DFT results

* CoNiSi4 (R-3m): DFT-PBEsol volume 12.6 Å³ per atom